Computed values

[r²SCAN with spin–orbit coupling] CaSrP₂ in #189 (remark: The undoped crystal's own electrons and holes change the coefficient by 10 μV/K or more up to 10¹⁹ per cm³ at 900 K, and the second set's often at heavier doping and lower temperature too. Those values hang on the gap, and on giving electrons and holes the same relaxation time. r2SCAN usually makes a gap too narrow. HSE06 gives these bands a gap of 1.11 eV): 600 K conductivity-to-relaxation-time ratio (undoped) = 0.0060 ×10¹⁸ per Ω m s, 900 K conductivity-to-relaxation-time ratio (undoped) = 0.13 ×10¹⁸ per Ω m s
[HSE06 with spin–orbit coupling] SnZrTe₄ in #36: 300 K conductivity-to-relaxation-time ratio (undoped) = 9.8e-05 ×10¹⁸ per Ω m s, 600 K conductivity-to-relaxation-time ratio (undoped) = 0.033 ×10¹⁸ per Ω m s, 900 K conductivity-to-relaxation-time ratio (undoped) = 0.29 ×10¹⁸ per Ω m s
[r²SCAN with spin–orbit coupling] Ga₅Yb in #139 (remark: The undoped crystal's own electrons and holes change the coefficient by 10 μV/K or more up to 10²¹ per cm³ at 300 K, up to 10²¹ at 600 K and up to 10²¹ at 900 K, and the second set's often at heavier doping and lower temperature too. Those values, of which some even have their sign reversed, hang on the overlap, and on giving electrons and holes the same relaxation time. r2SCAN can close a real gap): a-axis electrical conductivity per relaxation time σ/τ of the undoped material at 300 K = 400 ×10¹⁸ per Ω m s, a-axis electrical conductivity per relaxation time σ/τ of the undoped material at 600 K = 390 ×10¹⁸ per Ω m s, a-axis electrical conductivity per relaxation time σ/τ of the undoped material at 900 K = 400 ×10¹⁸ per Ω m s, intrinsic σ/τ along c at 300 K = 100 ×10¹⁸ per Ω m s, intrinsic σ/τ along c at 600 K = 100 ×10¹⁸ per Ω m s, intrinsic σ/τ along c at 900 K = 100 ×10¹⁸ per Ω m s
[HSE06 with spin–orbit coupling] BiTeSe₃ in #11: 300 K conductivity-to-relaxation-time ratio (undoped) = 86 ×10¹⁸ per Ω m s, 600 K conductivity-to-relaxation-time ratio (undoped) = 87 ×10¹⁸ per Ω m s, 900 K conductivity-to-relaxation-time ratio (undoped) = 88 ×10¹⁸ per Ω m s
[r²SCAN with spin–orbit coupling] AuBaSe₃ in #11 (remark: The undoped crystal's own electrons and holes change the coefficient by 10 μV/K or more up to 10²¹ per cm³ at 300 K, up to 10²¹ at 600 K and up to 10²¹ at 900 K, and the second set's often at heavier doping and lower temperature too. Those values, of which some even have their sign reversed, hang on the overlap, and on giving electrons and holes the same relaxation time. r2SCAN can close a real gap. HSE06 gives these bands no gap): smallest principal value of intrinsic σ/τ at 300 K = 0.67 ×10¹⁸ per Ω m s, smallest principal value of intrinsic σ/τ at 600 K = 0.68 ×10¹⁸ per Ω m s, smallest principal value of intrinsic σ/τ at 900 K = 0.71 ×10¹⁸ per Ω m s
[r²SCAN with spin–orbit coupling] WSeS in #164 (remark: The undoped crystal's own electrons and holes change the coefficient by 10 μV/K or more up to 10¹⁸ per cm³ at 600 K and up to 10¹⁹ at 900 K, and the second set's often at heavier doping and lower temperature too. Those values hang on the gap, and on giving electrons and holes the same relaxation time. r2SCAN usually makes a gap too narrow. HSE06 gives these bands a gap of 0.96 eV): a-axis electrical conductivity per relaxation time σ/τ of the undoped material at 600 K = 0.011 ×10¹⁸ per Ω m s, a-axis electrical conductivity per relaxation time σ/τ of the undoped material at 900 K = 0.18 ×10¹⁸ per Ω m s
[HSE06 with spin–orbit coupling] Ag₅AsSe₄ in #1: intrinsic conductivity per unit relaxation time (σ/τ) along the best-conducting principal axis at T = 900 K = 0.00082 ×10¹⁸ per Ω m s, electrical conductivity divided by relaxation time (undoped, second-best conducting axis, 900 K) = 0.00057 ×10¹⁸ per Ω m s, smallest principal value of intrinsic σ/τ at 900 K = 0.00043 ×10¹⁸ per Ω m s
[r²SCAN with spin–orbit coupling] MgCu₂SiSe₄ in #121: a-axis electrical conductivity per relaxation time σ/τ of the undoped material at 900 K = 0.0040 ×10¹⁸ per Ω m s, intrinsic σ/τ along c at 900 K = 0.0038 ×10¹⁸ per Ω m s
[HSE] InMgSm in #189: a-axis electrical conductivity per relaxation time σ/τ of the undoped material at 300 K = 29 ×10¹⁸ per Ω m s, a-axis electrical conductivity per relaxation time σ/τ of the undoped material at 600 K = 29 ×10¹⁸ per Ω m s, a-axis electrical conductivity per relaxation time σ/τ of the undoped material at 900 K = 31 ×10¹⁸ per Ω m s, intrinsic σ/τ along c at 300 K = 97 ×10¹⁸ per Ω m s, intrinsic σ/τ along c at 600 K = 97 ×10¹⁸ per Ω m s, intrinsic σ/τ along c at 900 K = 97 ×10¹⁸ per Ω m s
[r²SCAN with spin–orbit coupling] SrGe₃S₄ in #6 (remark: The undoped crystal's own electrons and holes change the coefficient by 10 μV/K or more up to 10¹⁸ per cm³ at 900 K, and the second set's often at heavier doping and lower temperature too. Those values hang on the gap, and on giving electrons and holes the same relaxation time. r2SCAN usually makes a gap too narrow. HSE06 gives these bands a gap of 1.19 eV): 600 K conductivity-to-relaxation-time ratio (undoped) = 0.00096 ×10¹⁸ per Ω m s, 900 K conductivity-to-relaxation-time ratio (undoped) = 0.031 ×10¹⁸ per Ω m s
[r²SCAN with spin–orbit coupling] Zr₂TeS₃ in #12 (remark: The undoped crystal's own electrons and holes change the coefficient by 10 μV/K or more up to 10¹⁹ per cm³ at 300 K, up to 10²⁰ at 600 K and up to 10²⁰ at 900 K, and the second set's often at heavier doping and lower temperature too. Those values hang on the gap, and on giving electrons and holes the same relaxation time. r2SCAN usually makes a gap too narrow. HSE06 gives these bands a gap of 0.39 eV): 300 K conductivity-to-relaxation-time ratio (undoped) = 0.62 ×10¹⁸ per Ω m s, 600 K conductivity-to-relaxation-time ratio (undoped) = 4.1 ×10¹⁸ per Ω m s, 900 K conductivity-to-relaxation-time ratio (undoped) = 9.0 ×10¹⁸ per Ω m s
[HSE06 with spin–orbit coupling] Bi₂S₃ in #12: smallest principal value of intrinsic σ/τ at 300 K = 8.5e-06 ×10¹⁸ per Ω m s, smallest principal value of intrinsic σ/τ at 600 K = 0.0085 ×10¹⁸ per Ω m s, smallest principal value of intrinsic σ/τ at 900 K = 0.097 ×10¹⁸ per Ω m s